Simulation summary

Fe3InO6 (R3), biaxially strained by +2% in the (0001) plane, cell otherwise fixed by GGA-PBEsol -> mean nearest-neighbour distance 1.975 angstrom, shortest O nearest-neighbour distance 1.953 angstrom, longest O bond length in the first coordination shell 2.283 angstrom
rock-salt zirconium monophosphide, under 5 GPa pressure by GGA-PBEsol -> calculated band gap 0.00 eV
Cl8Li6Mg Suzuki phase by GGA-PBE -> calculated smallest direct gap 6.061 eV
MgNiO6Ti2 (R3), under 2.5 GPa pressure by rigid-ion Morse (force field) -> atomic volume 10.3 Å3/atom
OSb2 (Cmce), under 6 GPa pressure by GGA-PBEsol -> electronic density of states near the Fermi level (within about 0.4 eV) 0.174 states/eV per atom
HfLaNaO6Sn (F-43m) by r²SCAN -> atomic volume 13.3 Å3/atom
orthorhombic barium titanate, ε_biax = -1.2% in the (100) plane by rigid-ion Morse (force field) (remark: doubtful) -> E(ε) − E(0) 2.533 meV/atom, mean biaxial stress (tension positive) -2.671 GPa
N5NbTi3Zr (I4mm), biaxially strained by +3% in the (001) plane, cell otherwise fixed by PET-OMat-S (machine-learned potential) -> E(ε) − E(0) 34.27 meV/atom, mean biaxial stress (tension positive) 16.10 GPa